Computed values

## CuAl<sub>2</sub> (I4/mcm), free-standing 0.8 nm thick (100) film, ordered oxygen adsorption at 3.5 atoms/nm² on the upper face of a slab of 8 atomic planes, each side ending in Al initially 1.09 Å from the Al plane beneath, conduction along [001] at 300 K
PBEsol on rescaled r2SCAN geometries results
remark: not checked against measurements; partly reconstructed from the ideal cut
ballistic conductance normalised to width: 5.05 G₀/nm
ballistic Landauer conductance per cross-sectional area G/A: 0.488 ×10¹⁵ S/m²
specific ballistic conductance (G/A) divided by its bulk value: 0.427
conductivity relative to bulk at the same constant relaxation time: 0.261
ballistic conductance normalised by that of the bare film for the same transport direction: 0.603

## hydroxylated α-Al<sub>2</sub>O<sub>3</sub>(0001) surface with 15.3 bridging OH groups per nm², O atom (in CH3AlClO3; bonded to 2 O) of the adsorbed product of the step O-AlMeCl* + O3 → O-AlCl(CH2-OOOH)* (earlier: AlMe2Cl monomer binds at O-H and loses Me as CH4), surface concentration Γ = 0.73 nm⁻²
HSE06 ΔSCF on r2SCAN+rVV10 geometries results
remark: its lab check passed, but had no case like this; the product may have lower forms; less sure, as electrons probably drifted into a level that the hole pulls down
E<sub>B</sub>(O 1s) (adsorbate-free surface E<sub>vac</sub> = 0, calibrated to one experimental line): 539.08 eV
XPS chemical shift of O 1s from the substrate component: 4.93 eV

## amorphous InZnO_x (In/Zn = 2/1), O atom (neighbours In at 2.09 Å (which has 5 O), In at 2.17 Å (5 O), In at 2.19 Å (6 O), In at 2.35 Å (6 O)), undefected host, quenched structure no. 7, broadening width 1 eV, energies corrected to reproduce the experimental peak in ZnO
LAK with a full core hole on r2SCAN geometries results
remark: not checked against measurements; a learned potential made the glass
peak absorption cross section at the oxygen K edge (1st peak out of 3): 1.18 Mb
O K-edge absorption cross section at the 2nd of 3 peaks: 0.68 Mb
photoabsorption cross-section σ at the 3rd of 3 O K-edge peaks: 0.54 Mb

## zincblende BP, nitrogen interstitial defect, q = -1, n<sub>def</sub> = 1 × 10²⁰ cm⁻³, no scattering by free carriers
PBEsol (partly with r2SCAN force constants) + T-matrix and Boltzmann transport results
remark: the same calculation in r2SCAN missed its lab check on dopants that give free carriers; may not be converged in the phonon mesh; from a small supercell, whose images affect the defect strongly; rough, as an atom is too loosely held to be harmonic
κ<sub>L</sub> at 200 K: 421 W/m-K
κ<sub>L</sub> at 400 K: 194 W/m-K
κ<sub>L</sub> at 600 K: 133 W/m-K

## gas-phase silylation reaction Ti(N(CH<sub>3</sub>)<sub>2</sub>)4 + SiH<sub>2</sub>Cl<sub>2</sub> → Ti(N(CH<sub>3</sub>)<sub>2</sub>)3(SiHCl<sub>2</sub>) + HN(CH<sub>3</sub>)<sub>2</sub>
PBE0-D3(BJ)//ωB97X-D3(BJ) results
remark: not checked against measurements
298 K reaction enthalpy: 44.2 kJ/mol

## a shorted capacitor of polar (Pca21) Hf0.5Zr0.5O2 (111) between Rh(111) electrodes, 6 cation planes thick, ordered alloy, fcc Rh strained to fit the film, abrupt single-domain model, polarization counted from cubic fluorite, with 1/2 O added for each outermost cation at its top interface
LDA on r2SCAN+rVV10 geometries results
remark: not checked against measurements; such voltages were far off in lab checks, mostly with the wrong sign
built-in bias V<sub>bi</sub> (TE minus BE electron barrier, D = 0): 0.44 V

## amorphous multicomponent oxide with In, Ga and Zn cations in a mole ratio of 2:1:3, O atom (bonded to 2 In, 1 Ga and 1 Zn; 2.53 Å from the defect) at interstitial H (charge +1; as a hydroxyl; nearest metals In at 2.5 Å, In at 2.6 Å, Ga at 2.6 Å, Zn at 2.7 Å and In at 2.7 Å)
DFT (r2SCAN) results
remark: such values missed their lab check; a learned potential made the glass
¹⁷O NMR quadrupolar coupling parameter C_Q: 2.42 MHz
quadrupole asymmetry parameter η: 0.89

## 2H-AlN, complex of aluminum-site boron and aluminum-site beryllium, charge 0, spin 1/2, about C1 symmetry, nucleus: Be with 3 N at 1.70 to 1.71 Å, part of the defect, 2.74 Å from the atom with the most spin
hybrid DFT (HSE06) results
p-orbital spin population in the atom's PAW sphere: -0.001 electrons

## bixbyite In<sub>2</sub>O<sub>3</sub>, indium-site cobalt, In(S<sub>6</sub>) site, +1 charge state, 1 unpaired electron, without free-carrier scattering, defect density 1×10^20 cm^-3, at 300 K, relaxation-time approx.
HSE06 (partly with r2SCAN force constants) + T-matrix and Boltzmann transport results
remark: the same calculation in r2SCAN missed its lab check on dopants that give free carriers; the defect's scattering is probably a little low; leaves out scattering by the defect's spin or reorientation; the change in the bonds probably reaches beyond the atoms calculated
frequency up to which the spectral thermal conductivity integrates to 50% of κ<sub>lat</sub>: 1.5 THz
MFP below which phonons contribute 50% of the lattice thermal conductivity: 120 nm

## amorphous InGaO_x (In/Ga = 1/5), O atom (bonded to 3 Ga; 2.83 Å from the defect) at interstitial H (charge -1; as H on metal; nearest metals Ga at 1.5 Å, Ga at 3.0 Å, Ga at 3.0 Å, Ga at 3.2 Å and Ga at 3.3 Å)
DFT (r2SCAN) results
remark: not checked against measurements; a learned potential made the glass; usually not the lowest form at this charge; without the cell's charged background, about 0.2 eV higher per unit of positive charge; with the core hole its sign may differ
O 1s binding energy shift without final-state effects, relative to the O average in the defect-free film: -0.43 eV
O 1s binding energy shift without final-state effects, relative to the same atom in the absence of the defect: -0.26 eV

## ZB GaAs, gallium-site iridium, charge 0, spin 1, about Cs symmetry, nucleus: As with 1 Ir at 2.40 Å and 3 Ga at 2.45 to 2.49 Å, 2.4 Å from the atom with the most spin, mean of 2 alike
hybrid DFT (HSE06) results
remark: the ground state is unsure; the isotropic part lacks core polarization; in a test radical the isotropic part was over 25% off the all-electron value
⁷⁵As isotropic hfcc: 61.2 MHz
⁷⁵As anisotropic hyperfine constant b (A∥ = a + 2b): 15.6 MHz

## pristine InP(110) surface, reaction WF6 → WF5* + F* (dissociative adsorption), periodic surface cell, 1.47 nm²
r2SCAN+rVV10 results
new W-P bond length in the product: 2.39 Å
new F-In bond length in the product: 1.97 Å